{"formula": "Ru(Me-amd)2(CO)2 adsorbed on Ru(10-15) precovered with 5.9 CH3 per nm²", "case": "1.69 nm² cell, Me-amd: N,N'-dimethylacetamidinate", "xc": "rev-vdW-DF2", "remark": "this method missed its lab check on clean surfaces; the layer rearranges into a higher form than its reference, and a lower one may exist; the search may have missed a lower arrangement of the layer", "adsorption energy, with more negative values meaning stronger binding [eV]": -2.02}
{"formula": "atomic I adsorbed on Al-terminated θ-CuAl2(001) precovered with 3.4 CH3CH(CH2)CH3 per nm²", "case": "1.46 nm² of surface per periodic cell", "xc": "optB88-vdW//rev-vdW-DF2", "remark": "the same calculation in rev-vdW-DF2 missed its lab check on clean surfaces; the surface itself rearranges", "adsorption energy, with more negative values meaning stronger binding [eV]": -2.94, "change in adsorption energy relative to the clean surface (positive = weaker binding) [eV]": -0.11}
{"formula": "CH3 adsorbed on Ir(211) precovered with 1.6 hfac per nm²", "case": "1.82 nm² cell, hfac: hexafluoroacetylacetonate", "xc": "rev-vdW-DF2", "remark": "this method missed its lab check on clean surfaces", "adsorption energy, with more negative values meaning stronger binding [eV]": -2.75}
{"formula": "CO on the (110) surface of molybdenum precovered with 6.2 iodine atoms per nm²", "case": "1.12 nm² of surface per periodic cell", "xc": "rev-vdW-DF2", "remark": "this method missed its lab check on clean surfaces", "adsorption energy, with more negative values meaning stronger binding [eV]": -1.75, "change in adsorption energy relative to the clean surface (positive = weaker binding) [eV]": 0.23}
{"formula": "Cl adatom on mixed-terminated (Ru/Si) CsCl-type RuSi(110) in the presence of 6.2 adsorbed P per nm²", "case": "0.97 nm² of surface per periodic cell", "xc": "r2SCAN+rVV10//rev-vdW-DF2", "remark": "the same calculation in rev-vdW-DF2 missed its lab check on clean surfaces; the surface itself rearranges", "adsorption energy, with more negative values meaning stronger binding [eV]": -2.87, "change in adsorption energy relative to the clean surface (positive = weaker binding) [eV]": 0.19}
{"formula": "SiMe3(NMe2) adsorbed on fluorinated bixbyite In2O3(111), with 10.1 F per nm²", "case": "undissociated, 0.56 molecules/nm²", "xc": "r2SCAN+rVV10", "remark": "not checked against measurements; one of several forms of this termination", "Ead (negative values indicate attraction to the surface) [eV]": -1.44}
{"formula": "Rh(hfac)(CO)2 adsorbed on Rh(211) precovered with 5.6 NH per nm²", "case": "1.78 nm² cell, hfac: hexafluoroacetylacetonate", "xc": "r2SCAN+rVV10//rev-vdW-DF2", "remark": "the same calculation in rev-vdW-DF2 missed its lab check on clean surfaces; the slab's lower magnetic state isn't used", "adsorption energy, with more negative values meaning stronger binding [eV]": -3.34}
{"formula": "Ti(CH3)2Cp2 adsorbed on Si-terminated C54-TiSi2(111) precovered with 3.9 N(CH3)2 per nm²", "case": "1.82 nm² of surface per periodic cell", "xc": "optB88-vdW//rev-vdW-DF2", "remark": "the same calculation in rev-vdW-DF2 missed its lab check on clean surfaces; the search may have missed a lower arrangement of the layer", "adsorption energy, with more negative values meaning stronger binding [eV]": -0.77, "change in adsorption energy relative to the clean surface (positive = weaker binding) [eV]": 0.04}
{"formula": "N2 adsorbed on bare hexagonal La2O3(0001)", "case": "coverage 0.83 per nm², intact", "xc": "rev-vdW-DF2//r2SCAN+rVV10", "Ead (negative values indicate attraction to the surface) [eV]": -0.18}
{"formula": "Si₂H₆ adsorbed on a Ni/Si-terminated NiSi(111) slab already carrying 1.3 iPr-amd per nm²", "case": "1.54 nm² cell, iPr-amd: N,N'-diisopropylacetamidinate", "xc": "optB88-vdW//rev-vdW-DF2", "remark": "the same calculation in rev-vdW-DF2 missed its lab check on clean surfaces; an adsorbed state may be short-lived", "adsorption energy, with more negative values meaning stronger binding [eV]": -0.59}
{"formula": "RhF₃ adsorbate on the RhAl(110) slab with mixed Al–Rh termination and a pre-existing C adlayer of 7.9 atoms/nm²", "case": "1.01 nm² of surface per periodic cell", "xc": "r2SCAN+rVV10//rev-vdW-DF2", "remark": "the same calculation in rev-vdW-DF2 missed its lab check on clean surfaces; the surface itself rearranges; a bond is so stretched that an adsorbate may be little more than its pieces; the layer rearranges into a lower form than its reference; an adsorbed state may be short-lived; may include a further rebuilding of the surface; the layer is metastable", "adsorption energy, with more negative values meaning stronger binding [eV]": -9.05}
{"formula": "acetylacetone (enol) adsorbed on hydroxylated monoclinic ZrO2(001), with 7.5 bridging OH per nm²", "case": "coverage 0.93 per nm², intact", "xc": "rev-vdW-DF2//r2SCAN+rVV10", "remark": "not checked against measurements; at best metastable, as a reacted form is lower in r2SCAN+rVV10", "Ead (negative values indicate attraction to the surface) [eV]": -0.91}
{"formula": "SiH₃N(CH₃)₂ adsorbed on Si-terminated PtSi(011) (b < a < c) precovered with 6.3 Cl nm⁻²", "case": "1.58 nm² of surface per periodic cell", "xc": "r2SCAN+rVV10//rev-vdW-DF2", "remark": "the same calculation in rev-vdW-DF2 missed its lab check on clean surfaces", "adsorption energy, with more negative values meaning stronger binding [eV]": -0.37}
{"formula": "acetylacetone (enol) adsorbed on fluorinated bixbyite Y2O3(111), with 9.3 F per nm²", "case": "undissociated, 0.52 molecules/nm²", "xc": "ωB97M-V//r2SCAN+rVV10", "remark": "not checked against measurements; one of several forms of this termination; at best metastable, as a reacted form is lower in r2SCAN+rVV10", "Ead (negative values indicate attraction to the surface) [eV]": -1.52}
{"formula": "SiH₃CH₃(ads) on Si-terminated t-MoSi₂(112) (Br precoverage = 6.5 nm⁻²)", "case": "1.24 nm² of surface per periodic cell", "xc": "r2SCAN+rVV10//rev-vdW-DF2", "remark": "the same calculation in rev-vdW-DF2 missed its lab check on clean surfaces; the surface itself rearranges; the layer has a lower arrangement that the search missed", "adsorption energy, with more negative values meaning stronger binding [eV]": -0.31, "change in adsorption energy relative to the clean surface (positive = weaker binding) [eV]": 0.00}
{"formula": "Si₃H₈ on the Si-terminated (110) surface of Mo₃Si precovered with 14.8 F/nm²", "case": "1.35 nm² of surface per periodic cell", "xc": "optB88-vdW//rev-vdW-DF2", "remark": "the same calculation in rev-vdW-DF2 missed its lab check on clean surfaces; the surface itself rearranges; the layer rearranges into a lower form than its reference; it may split as it lands; may include a further rebuilding of the surface", "adsorption energy, with more negative values meaning stronger binding [eV]": -0.58}
{"formula": "AlH3(N(CH3)3) adsorbed on Al-terminated Al3Ti(110) precovered with 15.0 F per nm²", "case": "1.4 nm² of surface per periodic cell", "xc": "optB88-vdW//rev-vdW-DF2", "remark": "the same calculation in rev-vdW-DF2 missed its lab check on clean surfaces; the surface itself rearranges; the layer rearranges into a lower form than its reference; an adsorbed state may be short-lived; it may split as it lands; may include a further rebuilding of the surface", "adsorption energy, with more negative values meaning stronger binding [eV]": -1.07}
{"formula": "AlH3(N(CH3)3) adsorbed on Al/Ni-terminated NiAl(110) precovered with 3.0 (EtCp) per nm²", "case": "1.64 nm² of surface per periodic cell", "xc": "optB88-vdW//rev-vdW-DF2", "remark": "the same calculation in rev-vdW-DF2 missed its lab check on clean surfaces", "adsorption energy, with more negative values meaning stronger binding [eV]": -1.16}
{"formula": "C₂H₄ adsorbed on F-terminated Si(100)-(2×1) with one F per dimer atom", "case": "undissociated, 0.85 molecules/nm²", "xc": "r2SCAN+rVV10", "remark": "not checked against measurements; at best metastable, as a reacted form is lower in r2SCAN+rVV10", "Ead (negative values indicate attraction to the surface) [eV]": -0.22}
{"formula": "Cl(ads) on NbSi₂(101̄2) (Si termination, N(CH₃)₂ precoverage 3.9 nm⁻²)", "case": "1.53 nm² of surface per periodic cell", "xc": "RPBE//rev-vdW-DF2", "remark": "the same calculation in rev-vdW-DF2 missed its lab check on clean surfaces; the surface itself rearranges", "adsorption energy, with more negative values meaning stronger binding [eV]": -2.77, "change in adsorption energy relative to the clean surface (positive = weaker binding) [eV]": 0.46}
{"formula": "NiCp(NO) adsorbed on Ni-terminated δ-Ni2Si(100) (axes b < a < c) precovered with 22.9 Ni per nm²", "case": "1.05 nm² of surface per periodic cell", "xc": "r2SCAN+rVV10//rev-vdW-DF2", "remark": "the same calculation in rev-vdW-DF2 missed its lab check on clean surfaces; may include the slab's own magnetism", "adsorption energy, with more negative values meaning stronger binding [eV]": -4.01}
{"formula": "TaCl5 adsorbed on Si-terminated TaSi2(10-12) precovered with 11.8 Si per nm²", "case": "1.53 nm² cell", "xc": "r2SCAN+rVV10//rev-vdW-DF2", "remark": "the same calculation in rev-vdW-DF2 missed its lab check on clean surfaces; a ligand has nearly left the adsorbed molecule", "adsorption energy, with more negative values meaning stronger binding [eV]": -1.38}
{"formula": "SiH2Cl2 adsorbed on hydroxylated α-Al2O3(0001), with 5.1 terminal OH and 5.1 bridging OH per nm²", "case": "coverage 0.73 per nm², intact", "xc": "ωB97M-V//r2SCAN+rVV10", "remark": "not checked against measurements; at best metastable, as a reacted form is lower in r2SCAN+rVV10", "Ead (negative values indicate attraction to the surface) [eV]": -0.60}
{"formula": "WO2Cl2 adsorbed on Si-terminated tetragonal WSi2(112) precovered with 7.2 H per nm²", "case": "1.24 nm² cell", "xc": "r2SCAN+rVV10//rev-vdW-DF2", "remark": "the same calculation in rev-vdW-DF2 missed its lab check on clean surfaces; the layer rearranges into a higher form than its reference, and a lower one may exist", "adsorption energy, with more negative values meaning stronger binding [eV]": -3.13}